Relaxed structures from a DFT study of the gas-phase ligand exchange Sc(Me-amd)Cp2 + BH3 → ScHCp2 + BH2N(C(CH3)(NCH3))(CH3); Me-amd: N,N'-dimethylacetamidinate

They can include metastable forms and fragments. Learned potentials proposed many of the starting structures.

An intermediate (1 B, 14 C, 22 H, 2 N and 1 Sc atoms, singlet), relaxed in ωB97X-D3(BJ):
40
pbc="F F F"
Sc 0.574 0.216 0.794
C 0.085 1.692 -2.053
H -0.691 2.362 -2.465
H 0.598 1.203 -2.901
H 0.825 2.327 -1.549
N -0.451 0.741 -1.095
C -1.342 -0.145 -1.485
C -1.73 -0.283 -2.938
H -1.797 0.706 -3.409
H -2.693 -0.789 -3.066
H -0.959 -0.854 -3.483
N -1.887 -0.954 -0.567
C -2.615 -2.152 -0.964
H -2.548 -2.881 -0.146
H -3.686 -1.946 -1.139
H -2.191 -2.619 -1.865
C 2.555 -1.18 1.289
H 3.111 -0.975 2.203
C 2.772 -0.573 0.023
H 3.536 0.169 -0.212
C 1.843 -1.132 -0.889
H 1.755 -0.877 -1.945
C 1.038 -2.055 -0.187
H 0.216 -2.638 -0.6
C 1.478 -2.083 1.162
H 1.053 -2.694 1.959
C -0.015 2.519 1.476
H -0.825 3.006 0.934
C 1.36 2.542 1.128
H 1.809 3.091 0.299
C 2.064 1.752 2.067
H 3.138 1.573 2.072
C 1.125 1.222 2.984
H 1.347 0.558 3.82
C -0.158 1.707 2.624
H -1.096 1.464 3.121
B -1.916 -0.566 0.935
H -1.985 0.639 1.014
H -2.817 -1.132 1.509
H -0.881 -0.96 1.547

The reactants' complex (1 B, 14 C, 22 H, 2 N and 1 Sc atoms, singlet), relaxed in ωB97X-D3(BJ):
40
pbc="F F F"
Sc 0.682 0.085 0.616
C -0.066 1.053 -2.515
H -0.861 1.298 -3.237
H 0.51 0.193 -2.887
H 0.598 1.925 -2.458
N -0.617 0.824 -1.169
C -1.382 -0.352 -1.037
C -2.277 -0.818 -2.147
H -2.724 0.051 -2.648
H -3.072 -1.477 -1.777
H -1.679 -1.378 -2.885
N -1.208 -0.949 0.085
C -1.947 -2.133 0.475
H -1.633 -2.432 1.485
H -3.032 -1.942 0.501
H -1.757 -2.979 -0.207
C 2.537 -1.516 0.992
H 2.763 -1.836 2.008
C 3.084 -0.389 0.327
H 3.8 0.318 0.746
C 2.532 -0.341 -0.976
H 2.749 0.411 -1.735
C 1.648 -1.439 -1.115
H 1.061 -1.689 -1.998
C 1.649 -2.161 0.101
H 1.062 -3.055 0.316
C -0.712 1.053 2.383
H -1.791 0.947 2.284
C 0.058 2.107 1.847
H -0.331 2.941 1.266
C 1.421 1.852 2.148
H 2.268 2.483 1.874
C 1.486 0.649 2.891
H 2.393 0.187 3.281
C 0.172 0.141 3.019
H -0.111 -0.783 3.528
B -1.653 2.083 -0.876
H -0.957 3.083 -0.842
H -2.24 1.866 0.164
H -2.427 2.118 -1.825
